When Cl_O in low-density a-InGaZnO₄ (4.75 g/cm³) (site-averaged, EF at the CBM, relative to ½Cl₂ and ½O₂) is calculated with DD-PBE0 (remark: a learned potential made the glass; not checked against measurements), the defect formation energy E^f[X^q] for q = +1 is 2.19 eV.